| formula | symmetry | method | remark | result |
|---|---|---|---|---|
| In4GeSb2Po | I-42m | r2SCAN+rVV10 | - | states at the Fermi level 0.002 per eV per atom |
| NiSc6Br10 | P-1 | DFT-r2SCAN | - | r2SCAN gap without the coupling 0.75 eV |
| TaVW3 | Cmcm | DFT-r2SCAN | - | nearest neighbours (V–W) 2.68 Å; nearest neighbours (W–W) 2.73 Å; nearest neighbours (Ta–W) 2.74 Å |
| GaV2O6 | P42nm | r2SCAN+U | - | field gradient Vzz (Ga) -0.92 ×10²¹ V/m²; field gradient's asymmetry (Ga) 0.55; quadrupole coupling size (Ga) 3.81 MHz; highest NQR line (Ga) 2.00 MHz |
| Ti2O2(PO4) | C2/m | r2SCAN+U shifted to the HSE06 gap | - | refractive index at long wavelengths 1.72; electronic permittivity 2.95; refractive index at 589 nm 2.22; birefringence at long wavelengths 0.336; birefringence at 589 nm 1.384; onset of direct absorption at 1 per μm 2.15 eV |
| K2Mn3(HPO3)4 | R-3m | DFT-HSE06 | - | sizes of the largest moments within atomic spheres (Mn) 4.32 μB |
| CaV4O8 | Cm | r2SCAN+U | - | shear modulus 38.1 GPa; Young's modulus 95.5 GPa; Poisson ratio 0.25; density 4.25 g/cm³; hydrostatic bulk modulus 35.8 GPa; universal anisotropy index 6.5 |
| FeIr2 | I41/amd | DFT-r2SCAN | - | net moment 0.0 μB/atom |
| SrNiUS4 | P21/m | DFT-HSE06 | - | calculated band gap 0.0 eV |
| CsHg3F9 | P6/mmm | DFT-r2SCAN | - | resistivity times mean free path along worst axis 34.3 ×10⁻¹⁶ Ω m² |
| Sr2NiRh3Sn4 | P-4m2 | DFT-r2SCAN | - | interband ε2 (0.5 eV) 91; interband ε2 (0.75 eV) 51; interband ε2 (1 eV) 30; interband ε2 (1.25 eV) 22; interband ε2 (1.5 eV) 15; interband ε2 (2 eV) 11 |
| NaPtUSe3 | Cmcm | DFT-r2SCAN | - | net moment 0.0 μB/atom |
| Dy3Tl5 | Cmcm | DFT-r2SCAN | - | absorption of a small sphere in water (400 to 700 nm) 15 μm²/μm³; absorption of a small sphere in water (700 to 1350 nm) 4.2 μm²/μm³ |
| BaCaAg2 | P4/mmm | DFT-r2SCAN | - | nearest neighbours (Ag–Ag) 3.05 Å; nearest neighbours (Ca–Ag) 3.16 Å; nearest neighbours (Ba–Ag) 3.59 Å |
| M′-type neodymium tantalate | - | DFT-r2SCAN | 4f levels left out | energy above hull 0.0 meV/atom; density 8.13 g/cm³; formation energy with spin-orbit coupling -3.481 eV/atom |
| Na2NpSbSe4 | P2/m | r2SCAN+rVV10 shifted to the HSE06 gap | - | refractive index at 589 nm (nearly perpendicular to the ab plane) 2.84; refractive index at 589 nm (at 7° from a) 3.18; refractive index at 589 nm (along b) 3.59 |
| Pd6In2As | P-62m | DFT-r2SCAN | - | absorption of a small sphere in water (400 to 700 nm) 19 μm²/μm³; absorption of a small sphere in water (700 to 1350 nm) 6.4 μm²/μm³ |
| RbYPuBr6 | P-31c | r2SCAN+U | - | magnetisation 0.19 T |
| Co3Ni13 | Amm2 | DFT-r2SCAN | - | states at the Fermi level 1.31 per eV per atom |
| hcp Ir | P63/mmc | DFT-r2SCAN | - | energy of formation 0.1 eV/atom |
| Ni3RuSi2 | Pmc21 | DFT-r2SCAN | - | interband ε2 (0.5 eV) 63; interband ε2 (0.75 eV) 52; interband ε2 (1 eV) 35; interband ε2 (1.25 eV) 27; interband ε2 (1.5 eV) 24; interband ε2 (2 eV) 20 |
| Cr2Te2BrCl | Pmm2 | DFT-HSE06 | - | calculated band gap 0.0 eV |
| silver tin diselenide | P4/mmm | DFT-r2SCAN | - | interband ε2 (3 eV) 11; interband ε2 (5 eV) 7.7 |
| Y4Mg3Pt | P4/mmm | DFT-r2SCAN | - | energy of formation -0.4 eV/atom |
| TlRhUSe3 | Cmcm | r2SCAN+rVV10 | - | energy of formation -0.9 eV/atom |
| Ba2PtAg | Amm2 | DFT-r2SCAN | - | wavelength (dip in reflectance) 530 nm; reflectance (dip in reflectance) 38 % |
| CaPtAl6 | P4/mmm | DFT-r2SCAN | - | volume 19 Å³/atom |
| Cu2TiGa | F-43m | DFT-r2SCAN | - | volume 13 Å³/atom |
| Tl3NpSn2S6 | C2/m | r2SCAN+rVV10 | - | mean Bader basin volume (Tl) 29.8 Å³; mean Bader basin volume (Np) 19.2 Å³; mean Bader basin volume (Sn) 20.2 Å³; mean Bader basin volume (S) 27.2 Å³ |
| FrBi(SeO4)2 | R-3 | DFT-r2SCAN | - | volume 19 Å³/atom |
| Sr2Pt3AgBi4 | P-4m2 | r2SCAN+rVV10 | - | states at the Fermi level 0.33 per eV per atom |
| Co(O2)F2 | P2/c | r2SCAN+U+rVV10 | - | nearest neighbours (O–O) 1.21 Å; nearest neighbours (Co–F) 2.04 Å |